First-principles data

HISS run on monoclinic Be3CdSe2Te2 [C2] (remark: doubtful: it includes the strain energy of another functional's geometry) finished: enthalpy of mixing ΔH_mix from the I-42d end members Be2SeTe and Cd2SeTe = 49.70 meV per atom